Calculated properties

crystal & symmetry & system & functional & remark & result \\
\hline
Nb substituting for Ta in amorphous Ni50Ta50 & - & mean over sites & r2SCAN meta-GGA & a learned potential made the glass & electrons lost by Nb according to Bader charge analysis 0.57 e; atomic volume of Nb from Bader analysis 14.9 Å^3; magnetic moment per Nb atom 0 Bohr magnetons; distance between Nb and the closest atom 2.48 Å \\
an extra Nb atom in amorphous Ru37Ta37N26 & - & relaxed from the largest voids, mean over sites & r2SCAN meta-GGA & a learned potential made the glass & atoms-in-molecules (AIM) charge on Nb at the saddle of the easiest diffusion jump 1.40 e; Bader volume of Nb at the transition state of the easiest hop 13.1 Å^3; magnetic moment on Nb at the transition state for the lowest-energy-barrier hop 0 Bohr magnetons; minimum Nb–neighbour separation at the saddle point of the most facile hop 2.06 Å \\
TaSi2 & P6222 & Nb at the Ta position (NbTa) & r2SCAN meta-GGA & - & QTAIM atomic charge q(Nb) 0.90 e; μ(Nb) 0 Bohr magnetons; defect relaxation volume 0.4 Å^3; closest Nb-Si contact 2.60 Å; closest Nb-Ta contact 3.24 Å \\
TiSi2 & Cmcm & Nb migration by the vacancy mechanism, on Ti's site, paired with a vacancy of Ti, axes a < c < b & r2SCAN meta-GGA & - & niobium Bader net charge in the minimum-energy state 0.93 e; μ(Nb) in the lowest-energy state 0 Bohr magnetons; ΔV_rel (ground state) -3.3 Å^3; d_min(Nb-Si) in the lowest-energy configuration 2.59 Å; d_min(Nb-Ti) in the lowest-energy configuration 3.33 Å \\